With HSE06@PBE, we obtain for a wurtzite zinc monosulfide(11-20) slab (P63mc, no. 186) (5.7 Å thin film) an electron affinity of 3.1 eV. In experiments on ZnS (phase not stated), the electron affinity is 3.9 eV (300 K).
Calculations on an orthorhombic TiNbSi4(010) slab (Amm2, no. 38) (3.5 Å thin film) with r²SCAN yield a density of states within about 0.2 eV of the Fermi level of 0.730 states/eV per atom.